When Sc3Pt3Al2 in P63/mcm is calculated with r²SCAN, the density of states at the Fermi level with spin-orbit coupling is 0.62 per eV per atom and the cohesive energy E_c including the spin-orbit interaction is 5.49 eV atom⁻¹.
We ran r²SCAN on Ti3GaH in Pm-3m and found that its absorption cross section per particle volume (C_abs/V) for a small sphere immersed in water, 400 to 700 nm is 17 μm²/μm³ and its absorption cross section per particle volume (C_abs/V) for a small sphere immersed in water, 700 to 1350 nm is 4.8 μm²/μm³.